{"formula": "V_O defect in the interface region of a-ZrO2 on a-Al2O3", "case": "interface 2, depth 5.6 Å into a-ZrO2, 3 zirconium neighbors", "xc": "hybrid DFT (HSE06)", "remark": "one site in one model; a nearby site is lower; a lower state of another sort isn't counted; this method missed its lab check; includes rebonding", "E − E_V of amorphous ZrO2 for the vertical +1 → 0 transition [eV]": 4.84, "reorganisation energy released in charge state 0 after vertical charge transition from +1 [eV]": 1.09, "E − E_V of amorphous ZrO2 for the vertical 0 → +1 transition [eV]": 2.58, "reorganisation energy released in charge state +1 after vertical charge transition from 0 [eV]": 1.17, "mass-weighted distortion ΔQ (+1/0) [amu^½ Å]": 10.3}